When zinc blende boron monophosphide is calculated with r²SCAN + 3- and 4-phonon and isotope scattering (remark: not checked against measurements), the average scattering rate τ⁻¹ of 1.5 THz phonons at 300 K is 2.1 ns⁻¹, the average scattering rate τ⁻¹ of 2 THz phonons at 300 K is 4.1 ns⁻¹, the average scattering rate τ⁻¹ of 3 THz phonons at 300 K is 7.1 ns⁻¹, the average scattering rate τ⁻¹ of 4 THz phonons at 300 K is 6.6 ns⁻¹, the average scattering rate τ⁻¹ of 6 THz phonons at 300 K is 15 ns⁻¹ and the average scattering rate τ⁻¹ of 8 THz phonons at 300 K is 37 ns⁻¹.
When diamond-cubic germanium is calculated with HSE06 (partly with r²SCAN force constants) + 3- and 4-phonon and isotope scattering (remark: not checked against measurements), the average scattering rate τ⁻¹ of 0.5 THz phonons at 300 K is 0.58 ns⁻¹, the average scattering rate τ⁻¹ of 1 THz phonons at 300 K is 2.8 ns⁻¹, the average scattering rate τ⁻¹ of 1.5 THz phonons at 300 K is 8.1 ns⁻¹, the average scattering rate τ⁻¹ of 2 THz phonons at 300 K is 18 ns⁻¹, the average scattering rate τ⁻¹ of 3 THz phonons at 300 K is 58 ns⁻¹ and the average scattering rate τ⁻¹ of 4 THz phonons at 300 K is 52 ns⁻¹.